Simulation summary

crystal & symmetry & system & functional & remark & result \\
\hline
Mg + Ta system (two neutral atoms in free space) & - & best candidate found for the electronic ground state & scalar-relativistic r2SCAN & - & energy difference ΔE between the second-lowest and lowest electronic configurations found at a separation of 0.9 Å 0.02 eV; energy difference ΔE between the second-lowest and lowest electronic configurations found at a separation of 1 Å 0.53 eV; energy difference ΔE between the second-lowest and lowest electronic configurations found at a separation of 1.1 Å 0.20 eV; energy difference ΔE between the second-lowest and lowest electronic configurations found at a separation of 1.2 Å 0.23 eV; energy difference ΔE between the second-lowest and lowest electronic configurations found at a separation of 1.3 Å 0.01 eV; energy difference ΔE between the second-lowest and lowest electronic configurations found at a separation of 1.4 Å 0.10 eV \\
amorphous In-Ga-Zn-O (In:Ga:Zn = 2:2:1) & - & O atom (bonded to 2 In and 1 Ga at 1.81 to 2.45 Å), sample 6, generated by quenching, no defect introduced & r2SCAN with semicore states & such values missed their lab check; a learned potential made the glass & ¹⁷O quadrupole coupling constant (C_Q) 4.53 MHz \\
GaP & - & (Vac(Ga) + H(i)) complex, lowest formation energy configuration for each q & hybrid DFT (HSE06) & not checked against measurements & (2-/1-) defect level above the top of the valence band 0.79 eV; pressure derivative of the (-1/-2) level position above the valence-band maximum -15 meV/GPa; rate of change with pressure of EC − ET for the (-1/-2) level -5 meV/GPa \\
amorphous In-Ga-Zn-O (In:Ga:Zn = 1:1:2) & - & O atom (bonded to 3 In and 1 Zn; to 2 In and 2 Zn without the defect; 2.08 Å from the defect) at an O vacancy holding one H (charge -1; as H on metal; the missing O was bonded to 1 In, 1 Ga and 2 Zn; nearest metals Zn at 2.0 Å, Ga at 2.0 Å, In at 2.1 Å, Zn at 2.3 Å and Zn at 3.4 Å) & DFT (r2SCAN) & not checked against measurements; a learned potential made the glass; it may ionize in a larger cell; metals trap two of the electrons, and in HSE06 such forms are almost never as stable as charge +1; without the cell's charged background, about 0.2 eV higher per unit of positive charge; with the core hole its sign may differ & initial-state O 1s binding energy relative to the average for oxygen in the defect-free film -0.26 eV; change in the atom's initial-state O 1s binding energy on introducing the defect 0.05 eV \\
clean (110) surface of tungsten & - & reaction Hf(OtBu)4 → Hf(OtBu)3* + OtBu* (Hf(OtBu)4 = tetrakis(tert-butoxo)hafnium) at a full inhibitor layer of (dimethylamino)trimethylsilane (bound by SiMe3(NMe2) → SiC5H14N* + ½ H2; 2.0 per nm²), at a gas pressure of 10 Pa, in a 1.48 nm² simulation cell & transition-state theory on r2SCAN+rVV10 & not checked against measurements; from a constrained structure, not a true saddle; the inhibitors move aside, over an unknown barrier; with estimated vibrations & log10 of the pre-exponential factor for the reaction from the adsorbed state in s⁻¹ at 250 °C 9.8; log k (base 10, k in s⁻¹) for the surface reaction from the adsorbed state at 250 °C -25.7 \\
CHCHO* → HCO* + CH* on Ru(0001) & - & - & harmonic transition-state theory on optB88-vdW//rev-vdW-DF2 & the same calculation in rev-vdW-DF2 missed its lab check on barriers & lg(k_fwd/s⁻¹) at 200 °C 7.6; lg(k_fwd/s⁻¹) at 300 °C 8.5; lg(k_fwd/s⁻¹) at 400 °C 9.1; log10(k_rev/s⁻¹) at 300 °C, per site at unit coverages 6.8 \\
CH3N/δ-Ni2Si(100) (Ni-terminated, axes b < a < c) & - & - & rev-vdW-DF2 & this method missed its lab check & formation energy taking CH4(g), NH3(g) and H2(g) as reference states 0.83 eV \\
pristine copper (111) substrate & - & surface Cu atom (bonded to 9 Cu, and to O of the adsorbate; level with the adsorbate-free surface's top heavy atom; one of 3 alike) beside intact adsorbed OH, adsorption density 1.14 nm⁻² & r2SCAN+rVV10 & - & lower end of the Cu–Cu bond-length range 2.46 Å; max. Cu-Cu bond distance 2.68 Å; copper–oxygen bond distance to the adsorbate 2.00 Å \\
gas-phase reaction Ta(NEtMe)5 → Ta(NHMe)(NEtMe)4 + C2H4 & - & - & transition-state theory on ωB97M(2)//PBE0-D3(BJ) & not checked against measurements & log10 k_uni (s⁻¹) in the high-pressure limit at 200 °C -16.8; log10 k_uni (s⁻¹) in the high-pressure limit at 300 °C -11.5; log10 k_uni (s⁻¹) in the high-pressure limit at 400 °C -7.8 \\
NbAs & I41md & free-standing 0.59 nm thick (001) film, 4 atomic layers, unlike faces with the top one Nb-terminated, with 8.3 F atoms/nm² adsorbed in an ordered layer on the top face & PBEsol + non-self-consistent spin-orbit coupling on rescaled r2SCAN geometries & functionals differ widely on its moments & density of states at the Fermi energy per conductor atom 0.712 states/(eV atom) \\
TiN(001)/m-HfO2(010)/TiN(001) (+7.5 O/nm²) & - & O atom (bonded to 2 Ti at 1.93 to 2.14 Å and 2 Hf at 2.13 to 2.46 Å; 4.6 Å from the defect's centre; 1.9 Å into the monoclinic HfO2(010) from the electrode's outer plane) at an O vacancy (2.1 Å into the monoclinic HfO2(010) from the electrode's outer plane) in a stack & LAK ΔSCF on r2SCAN geometries & atoms' shifts narrowly missed their lab check; one small model of the interface; includes a wider rearrangement of the stack; the shift's zero is unsure by a few tenths of an eV & O 1s core-level shift relative to the mean binding energy 3 to 5.5 Å from the metal in defect-free monoclinic HfO2(010) -0.32 eV \\
bare Cu(111) surface relative to amorphous SiO2 with 4.1 OH nm⁻² & - & initial uptake of tetrakis(tert-butoxo)hafnium after the inhibitor (dimethylamino)trimethylsilane (100 Pa; a full layer wherever it stays), precursor gas at 10 Pa & transition-state theory on optB88-vdW//r2SCAN+rVV10 (no better than guessing on published processes) & r2SCAN+rVV10 missed its lab check on sticking probabilities; first steps on ideal surfaces, not a film's selectivity; one patch of a glass that a learned potential made; the limits are for a further step that takes 1 s or no time; the slab has a lower form; this approach missed its lab check on selectivity; uptake on SiO2 is rough & log10 uptake-rate ratio, Cu(111) over SiO2, at 250 °C (lower bound) 19.1; upper limit of log10 of the uptake rate on Cu(111) over that on SiO2 at 250 °C 22.1 \\
amorphous HfO2 with 6.7 OH per nm² & - & tetrakis(tert-butoxo)hafnium adsorbed on a full inhibitor layer of ethanol (bound by EtOH + OH* → C2H5O* + H2O; 5.9 per nm²), 1.19 nm² cell & rev-vdW-DF2//r2SCAN+rVV10 & not checked against measurements; crowded by its periodic images; one patch of a glass that a learned potential made & adsorption energy for molecular (undissociated) adsorption, negative if favourable -0.92 eV \\
surface reaction MoONCl3(ads) + H(ads) → MoONCl2(ads) + HCl(ads) on Mo/N-terminated β-Mo2N(001) & - & - & harmonic transition-state theory on optB88-vdW//rev-vdW-DF2 & the same calculation in rev-vdW-DF2 missed its lab check on barriers; the saddle is mainly another motion than the bond's breaking & base-10 logarithm of the per-site forward rate constant in s⁻¹ at 200 °C and unit coverages -9.4; base-10 logarithm of the per-site forward rate constant in s⁻¹ at 300 °C and unit coverages -5.2; base-10 logarithm of the per-site forward rate constant in s⁻¹ at 400 °C and unit coverages -2.3; log10(k_rev/s⁻¹) at 300 °C, per site at unit coverages -1.6 \\
RuAl(110) (CsCl structure type) with a single N atom adsorbed per surface supercell & - & 101 Å² surface supercell & PBEsol + Boltzmann transport & the same calculation in r2SCAN missed its lab check on pure metals & diffusivity of surface scattering, 1 - p (0 if perfectly specular) 0.610; surface-scattering contribution to the resistivity–thickness product per surface, thick-film limit, averaged over current directions 6.63 μΩ cm nm; surface-scattering contribution to the resistivity–thickness product per surface, thick-film limit, current along [001] 2.48 μΩ cm nm; surface-scattering contribution to the resistivity–thickness product per surface, thick-film limit, current along [1-10] 10.79 μΩ cm nm; diffuse electron scattering cross section per defect 19.2 Å²; defect-induced increase in the resistivity-thickness product, scaled to a defect density of 1 nm⁻² 2.08 μΩ cm nm \\
low-density amorphous InGaZnO4 (5.53 g/cm³) & - & Ga atom (bonded to 5 O; to 4 O without the defect; 3.21 Å from the defect) at an O vacancy holding two H (charge +2; as one H on metal and a hydroxyl; the missing O was bonded to 1 In, 1 Ga and 1 Zn; nearest metals Zn at 1.9 Å, In at 2.1 Å, Ga at 2.7 Å, Zn at 3.4 Å and Zn at 3.4 Å) & LAK on r2SCAN geometries & such values missed their lab check; a learned potential made the glass & C_Q(⁷¹Ga) 15.2 MHz \\
(Ca, Hf)-codoped GaN in the rocksalt structure (16.7% and 16.7% of cation sites, respectively) & - & cell and ions relaxed to zero stress, single Ga32Ca8Hf8N48 SQS cell & r2SCAN+rVV10 & not checked against measurements & cell length a 4.518 Å \\
amorphous In-Ga-Zn oxide (In:Ga:Zn = 1:3:2) & - & In atom (bonded to 5 O; 2.95 Å from the defect) at an O vacancy holding two H (charge +2; as one H on metal and a hydroxyl; the missing O was bonded to 1 In, 1 Ga and 2 Zn; nearest metals Ga at 1.7 Å, Zn at 2.1 Å, Zn at 2.3 Å, In at 2.8 Å and Ga at 3.5 Å) & DFT (r2SCAN) & not checked against measurements; a learned potential made the glass; without the cell's charged background, about 0.2 eV higher per unit of positive charge; with the core hole its sign may differ & initial-state In 1s binding energy relative to the average for indium in the defect-free film 0.29 eV; change in the atom's initial-state In 1s binding energy on introducing the defect 0.06 eV \\
TiC & Fm-3m & (111) coherent twin boundary with a cation twin plane & PBEsol on r2SCAN geometries & not checked against measurements & fault energy per unit area 893 mJ/m² \\
Nb + I system (two neutral atoms in free space) & - & lowest-energy state found, with respect to the isolated atoms & scalar-relativistic PBE0 & not checked against measurements & pair interaction energy at an interatomic distance of 0.8 Å 625.6 eV; pair interaction energy at an interatomic distance of 0.9 Å 398.6 eV; pair interaction energy at an interatomic distance of 1 Å 264.2 eV; pair interaction energy at an interatomic distance of 1.1 Å 178.2 eV; pair interaction energy at an interatomic distance of 1.2 Å 121.0 eV; pair interaction energy at an interatomic distance of 1.3 Å 82.82 eV \\
TiAl3 & I4/mmm & vacancy-mediated Zn diffusion, substitutional on the Al site, paired with an Al vacancy, chemical potentials limited by the elemental phases or spontaneous vacancy formation, competing compounds neglected & RPBE on r2SCAN geometries & the same calculation in r2SCAN missed its lab check; an upper bound; diffusion in real samples may be far faster & Ea for diffusion, equilibrium cv, Ti-rich 2.57 eV; Ea for diffusion, equilibrium cv, Al-rich 3.08 eV \\
1,5-cyclooctadiene (cod) adlayer on Pt(111) & - & 1.29 nm² cell, cod: 1,5-cyclooctadiene & RPBE//rev-vdW-DF2 & not checked against measurements; a forced packing, past saturation & mean adsorption energy per adsorbate at 3.9 per nm² (negative values mean binding) 1.07 eV; mean adsorption energy per adsorbate at 4.7 per nm² (negative values mean binding) 2.93 eV \\
(100)-oriented orthorhombic HfO2 on amorphous SiO2 & - & mean line of the regular O atoms inside the amorphous SiO2 in a stack & HSE06 ΔSCF & one small model of the interface; includes this model's interface dipole & core-level O 1s binding energy (from the valence band maximum of orthorhombic HfO2, calibrated to one measured line) 529.12 eV \\
amorphous In-Ga-Zn-O (In:Ga:Zn = 5:1:3) & - & O atom (bonded to 3 In and 1 Zn; 2.72 Å from the defect) at an O vacancy (charge 0; the missing O was bonded to 2 In, 1 Ga and 1 Zn; nearest metals In at 1.6 Å, In at 2.0 Å, Zn at 2.5 Å, Ga at 2.8 Å and Zn at 3.6 Å) & DFT (r2SCAN) & such values missed their lab check; a learned potential made the glass & ¹⁷O quadrupole coupling constant (C_Q) -2.33 MHz; electric field gradient asymmetry parameter 0.59 \\